DFT results

[GGA-PBEsol] CdI2, S substituting for I in a sheet, under +1% of biaxial strain in its plane, 7.14% S: calculated largest Eg near the Fermi energy = 2.375 eV, calculated energy gap between occupied and unoccupied states = 0.169 eV
[rVV10] niobium diselenide (NbSe2) (P63/mmc), sheet, 2-layer-thick film: average DOS within approximately ±0.2 eV of the Fermi level = 0.879 states/eV per atom
[GGA-PBE] Ba3SrF4Cl4 (I4mm): total (electronic + ionic) dielectric constant = 10.9
[HSE] RbAuS (Cmcm), (100) surface, 16.5 Å film: conduction band minimum below the vacuum level = 1.99 eV